First-principles data

Formula  System  Theory  Remark  Result
the reaction Si2H6* → 2 SiH3* on Ru/Si-terminated CsCl-type RuSi(110) precovered with 7.2 Cl per nm²  0.97 nm² cell  RPBE//rev-vdW-DF2  not checked against measurements; the surface itself rearranges; the layer rearranges into a higher form than its reference, and a lower one may exist  ΔE_rxn (species adsorbed separately) 0.05 eV
the reaction SiBr4* → SiBr3* + Br* on Si-terminated Mo3Si(110) precovered with 11.8 Si per nm²  1.35 nm² cell  RPBE//rev-vdW-DF2  not checked against measurements; the surface itself rearranges  ΔE_rxn (species adsorbed separately) -0.96 eV
surface reaction SiBr3N(CH3)2_ads → N(CH3)2_ads + SiBr3_ads on Mo5Si3(110), Si termination  -  optB88-vdW//rev-vdW-DF2  not checked against measurements  ΔE_rxn (species adsorbed separately) -1.35 eV
dissociation of Ta(CH3)3(NH3)Cl2* into Ta(CH3)3(NH2)Cl2* and H* on N-terminated ε-TaN(10-11)  -  RPBE//rev-vdW-DF2  this method puts whole depositions too far uphill; a bond is so stretched that an adsorbate may be little more than its pieces; a pose with a barely broken bond is lower  ΔE_rxn (species adsorbed separately) -0.45 eV
CCHCHCHCCC(a) → CCHCHCHC(a) + C2(a), RuAl(110), Al/Ru termination  -  r²SCAN+rVV10//rev-vdW-DF2  not checked against measurements; the slab's lower magnetic state isn't used  ΔE_rxn (species adsorbed separately) -0.36 eV
amorphous Si44O66 (SiOₓ, x = 1.5)  reaction Si-O + HCl → Si-Cl + H-O of one molecule with one Si-O bond, at one 1.63 Å bond picked as typical, with the attacked Si bonded to 4 O, and the leaving O to 2 Si at an angle of 156° to the bond  r²SCAN+rVV10  this method missed its lab check on reaction energies; the glass is a bond-switching model  net reaction energy E_rxn (reference: molecule in vacuum and empty glass matrix, negative values favorable) 0.86 eV
otherwise clean InAs(110) surface  reaction PH2* → PH* + H* (decomposition of an adsorbed fragment; the group's H moves to a surface As atom that is three or more bonds from its site) at two bonded surface atoms (In-PH2 and As-H), 1.57 nm² cell  ωB97M-V//r²SCAN+rVV10  not checked against measurements; the surface rearranged as it relaxed  energy change of the reaction 1.38 eV
clean Ge(001)-2×1  reaction In(CH3)3(g) → In(CH3)2* + CH3* (dissociative adsorption; the two halves go to the two atoms of one dimer) at whichever two nearby dimer atoms give the lowest path (bare Ge and bare Ge), 2.56 nm² cell  RPBE//r²SCAN+rVV10  not checked against measurements  E(product) − E(separated reactants) -1.18 eV; reaction energy ΔE, separated reactants → product, at the most favorable site found -1.26 eV